Calculated properties

| Formula | Symmetry | System | Theory | Remark | Result |
|---|---|---|---|---|---|
| VMo₄GeSi₂ | C2/c, #15 | substitutional Al on the Ge site (Al_Ge), 1 in 4 | BEEF-vdW | - | N(E) within ~0.4 eV of E_F 0.622 states/eV per atom |
| Sc5Fe | C2/m | - | MS-PBEl | - | N(E) within ~0.2 eV of E_F 1.052 states/eV per atom |
| Ba5Ta4O15 | P-3m1 | Sn substituting for Ta (3-fold site), 1 in 4 | DFT-r2SCAN | - | net spin magnetisation per cell 1 μ_B; highest spin magnetic moment among all atomic sites 0.332 μ_B |
| Pd₃Ni₃Ag₂Sn₄ | P2/m, #10 | neutral Ag monovacancy (V_Ag) (site 2 of 2), 24-atom cell | DFT-HSE06 | - | N(E) within ~0.4 eV of E_F 0.278 states/eV per atom |
| ordered Hf₀.₇₅Ti₀.₂₅O₂ | Immm, #71 | - | DFT-r2SCAN | - | E_form -3.63 eV/atom |
| NbSi₄C₅ | I4̄m2, #119 | substitutional Ge on the C site (Ge_C) (site 2 of 3), 1 in 25 | HISS | - | N(E) within ~0.4 eV of E_F 0.223 states/eV per atom |
| V6AlGe | Pm-3 | neutral Ge-on-Al antisite, 32-atom cell | DFT-r2SCAN | - | N(E) within ~0.4 eV of E_F 1.184 states/eV per atom; spin polarization near the Fermi level -16.71 %; net spin magnetisation per cell 8.225 μ_B; highest spin magnetic moment among all atomic sites 0.282 μ_B |
| LaH₂Cl | R3̄m, #166 | 2D slab, 2 layers | r2SCAN+D4 | - | energy of cleavage 0.17 J/m^2 |
| SrPbCdO2Cl2 | Cm | Se substituting for Cl (next to 2 Cd and 2 Sr), 1 in 8 | DFT-r2SCAN | - | net spin magnetisation per cell 1 μ_B; highest spin magnetic moment among all atomic sites 0.355 μ_B |
| ZnSnAsSb | Cc, #9 | substitutional Pb on the Sn site (Pb_Sn), 1 in 8 | SCAN+rVV10 | doubtful: it includes the strain energy of another functional's geometry | substitution energy E_sub 0.37 eV |
| MgMnAu₂ | P4/mmm, #123 | - | PBEsol+DMFT | - | largest long-lived d-shell local moment in the paramagnetic state 3.773 μ_B; largest instantaneous d-shell magnetic moment 3.863 μ_B |
| ordered In₁.₅Al₀.₅O₃ | P6̄m2, #187 | substitutional Se on the O site (Se_O) (next to 4 In), 1 in 18 | CAM-B3LYP | - | theoretical widest band gap in the vicinity of the Fermi level 4.817 eV; theoretical electronic gap between occupied and empty levels 4.817 eV |
| LaPtGe₃ | I4mm, #107 | - | SevenNet-l3i5 (machine-learned potential) | - | G_VRH 18.96 GPa; Hill-averaged Young's modulus 53.32 GPa; single-crystal elastic constant C11 126.6 GPa; single-crystal elastic constant C12 83.98 GPa; single-crystal elastic constant C13 78.08 GPa; single-crystal elastic constant C33 120.6 GPa |
| SrO₄Cl₂ | - | neutral O monovacancy (V_O) in a sheet, 28-atom cell, from the pure elements | WC | - | energy of formation 0.33 eV |
| luzonite (Cu₃AsS₄) | - | substitutional Na on the As site (Na_As), 1 in 4 | DFT-r2SCAN | - | N(E) within ~0.4 eV of E_F 0.486 states/eV per atom |
| Ta₂W₂Mo | R3̄m, #166 | - | EAM (force field) | - | single-crystal elastic constant C44 104.3 GPa; Poisson's ratio (Voigt–Reuss–Hill average) 0.308; polycrystalline longitudinal sound velocity 4.889 km/s; transverse wave speed c_T in a polycrystalline solid 2.574 km/s; θ_D from elastic constants 336.2 K |
| ordered Si₀.₅Sn₀.₅ | P2/m, #10 | neutral native Sn interstitial (Snᵢ), 24-atom cell | DFT-HSE06 | - | N(E) within ~0.4 eV of E_F 0.289 states/eV per atom |
| Ag₂GeTe₃ | Cmc2₁, #36 | (010)-oriented surface, 11.4 Å film | DFT-PBEsol | - | valence band maximum below the vacuum level 4.90 eV |
| BeSiAs₂ | Pmn2₁, #31 | - | DFT-HSE06 | - | volume per atom 18.9 Å3/atom |
| Pd₂AuCu₂ | Cmcm, #63 | - | r2SCAN+D3(BJ) | doubtful: the cell and its end members may not have kept one structure | enthalpy of mixing ΔH_mix from the I4/mmm end members Au₃Cu₂ and Pd₃Cu₂ -54.21 meV per atom |
| UNiAs₂ | P4/nmm, #129 | neutral H at an interstitial site (Hᵢ), 32-atom cell | DFT (LDA) | - | N(E) within ~0.4 eV of E_F 1.564 states/eV per atom; spin polarization near the Fermi level 2.39 %; net spin magnetisation per cell 0.381 μ_B; highest spin magnetic moment among all atomic sites 1.403 μ_B |
| In₅GaP₄Sb₂ | P3m1, #156 | - | HSEsol | - | theoretical electronic gap between occupied and empty levels 0.000 eV |
| Mo2RhNi | Pmmm | (110) surface, 6.6 Å film | r2SCAN+rVV10 | - | N(E) within ~0.2 eV of E_F 1.093 states/eV per atom |
| InMnF₃ | Ama2, #40 | (100)-oriented surface, 6.1 Å film | DFT-PBEsol | not the ground state | valence band maximum below the vacuum level 4.86 eV |
| ordered In₀.₂Ga₀.₈P₀.₂As₀.₈ | R3m, #160 | (112̄0)-oriented surface, 8.1 Å film | DFT-HSE06 | - | γ_surf 0.59 J/m^2 |
| UPt | Cmcm, #63 | (001)-oriented surface, 9.9 Å film | BEEF-vdW | - | magnetization M 0.81 μ_B/atom |
| Ba3Ti2MnO9 | P-3m1 | - | DD-RSH-CAM | - | theoretical widest band gap in the vicinity of the Fermi level 3.091 eV; theoretical electronic gap between occupied and empty levels 3.091 eV; highest spin magnetic moment among all atomic sites 3.057 μ_B |
| Cu3Sn | P63/mmc | Mn substituting for Cu, 5.56% Mn | DFT-PBEsol | - | N(E) within ~0.4 eV of E_F 0.320 states/eV per atom; spin polarization near the Fermi level -9.95 %; net spin magnetisation per cell 3.41 μ_B; highest spin magnetic moment among all atomic sites 3.271 μ_B |
| MgWRh₂ | P4/mmm, #123 | (110)-oriented surface, 8.1 Å film | DFT-PBEsol | - | γ_surf 2.24 J/m^2 |
| Pt₂Pd₁₃ | P1̄, #2 | neutral Pd monovacancy (V_Pd) (site 6 of 7), 30-atom cell, Pd-rich | MACE-MPA-0 (machine-learned potential) | - | energy of formation 1.20 eV |
| CaRuPtSi₂ | I4̄m2, #119 | neutral Ru-on-Pt antisite defect (Ru_Pt), 25-atom cell | optB88-vdW | - | N(E) within ~0.4 eV of E_F 0.375 states/eV per atom |
| IrSnSe₄ | C2/m, #12 | 2D slab, 1 layer | optB86b-vdW | doubtful: it includes the strain energy of another functional's geometry | E_form -0.19 eV/atom |